DFT results

compound, symmetry, method, bulk modulus B [GPa]
tetragonal AlAs2Ga2P, "I-4m2, no. 119", GGA-PBE, 68